First-principles data

We ran HSE06 hybrid DFT on a Si dangling bond (Si₂O back-bonds) near the interface of SiO2 with Si0.75Ge0.25(001) strained to the Si lattice (distance from interface 2 into the Si0.75Ge0.25: 0.8 Å) (remark: one site in one model; shallow levels aren't counted) and found that its stable charge state at the VBM of Si0.75Ge0.25 is 1 e and its most stable defect charge when the Fermi energy is at the bottom of the Si0.75Ge0.25 conduction band is 0.00 e.

We ran TASK on the H interstitial near the interface between HfO2/SiO2 and Si0.75Ge0.25(001) strained to Si (0.6 Å into the amorphous SiO2 from interface 4, the lower (001) face of Si0.75Ge0.25 against SiO2, bonded to 2 Si at charge +1, bonded to 1 Si at charge -1) (remark: one site in one model; shallow levels aren't counted; a lower state of another sort isn't counted; its depth differs with its charge) and found that its stable charge state at the VBM of Si0.75Ge0.25 is 0.00 e and its most stable defect charge when the Fermi energy is at the bottom of the Si0.75Ge0.25 conduction band is -1 e.

We ran r2SCAN meta-GGA on a Si vacancy near the interface of pseudomorphic Si0.75Ge0.25 on Si(001) (4.8 Å into the Si0.75Ge0.25 from interface 1, at a site bonded to 4 Si) (remark: one site in one model; shallow levels aren't counted; a nearby site is lower; a lower state of another sort isn't counted; includes a wider rearrangement of the stack) and found that its stable charge state at the VBM of Si0.75Ge0.25 is 0.00 e and its most stable defect charge when the Fermi energy is at the bottom of the Si0.75Ge0.25 conduction band is -2 e.